{"compound": "Ag(111) in contact with TiO2(001) (brookite structure)", "method": "r²SCAN+rVV10", "remark": "this method failed a lab check: a work of adhesion's change between two substrates", "work of interfacial separation per unit area [J/m²]": 0.78, "Wad (capped at 2γ_metal) [J/m²]": 0.78, "contact angle θ [°]": 112}
{"compound": "Li3N(10-10)/RbLuS2(10-14)", "method": "r²SCAN+rVV10", "interface separation energy [J/m²]": 0.71, "shortest interatomic distance across the interface [Å]": 2.18, "interfacial dipole [eV]": -0.80}
{"compound": "Au(001) in contact with Ta-terminated Ta2N(0001) (ε-Fe2N structure)", "method": "r²SCAN+rVV10", "work of interfacial separation per unit area [J/m²]": 4.35, "Wad (capped at 2γ_metal) [J/m²]": 2.79, "contact angle θ [°]": 0, "film–substrate separation [Å]": 2.10}
{"compound": "CdGeAs2(110)/AgInSe2(110)", "method": "r²SCAN+rVV10", "interface separation work (W_sep) [J/m²]": 1.12, "shortest interatomic distance across the interface [Å]": 2.44, "interfacial dipole [eV]": -0.24}
{"compound": "PbS(100)/ZnFe2O4(100)", "method": "r²SCAN+rVV10", "interface separation energy [J/m²]": 1.13, "shortest interatomic distance across the interface [Å]": 2.22, "interfacial dipole [eV]": -1.28}
{"compound": "Pnna SnWO4(010) on Fm-3m Rb2O(111)", "method": "r²SCAN+rVV10", "interface separation energy [J/m²]": 1.05, "shortest interatomic distance across the interface [Å]": 2.00}
{"compound": "Zr(0001) on TaB(111) (CrB structure)", "method": "r²SCAN+rVV10", "work of interfacial separation per unit area [J/m²]": 4.63, "Wad (capped at 2γ_metal) [J/m²]": 3.90, "contact angle θ [°]": 0, "film–substrate separation [Å]": 1.92}
{"compound": "tetragonal GeO2(101)/LaAsTe(100)", "method": "r²SCAN+rVV10", "interface separation energy [J/m²]": 0.94, "shortest interatomic distance across the interface [Å]": 2.45, "interfacial dipole [eV]": 2.88}
{"compound": "LiPd(10-10)/Cu2ZnSiTe4(001)", "method": "r²SCAN+rVV10", "remark": "this method failed a lab check: work of separation", "interface separation energy [J/m²]": 1.60}
{"compound": "Pd(110)/V6Si5(011)", "method": "r²SCAN+rVV10", "interface separation energy [J/m²]": 4.61, "shortest interatomic distance across the interface [Å]": 2.25, "Φ(film) − Φ(substrate) [eV]": 1.02}
{"compound": "Fe3Al(111)/A15 W(111)", "method": "r²SCAN+rVV10", "interface separation energy [J/m²]": 6.29, "shortest interatomic distance across the interface [Å]": 2.47, "Φ(film) − Φ(substrate) [eV]": -0.55}
{"compound": "I-42d ZnGeP2(100) on P4/nmm CaHBr(001)", "method": "r²SCAN+rVV10", "interface separation energy [J/m²]": 0.25, "shortest interatomic distance across the interface [Å]": 3.21, "interfacial dipole [eV]": -0.27}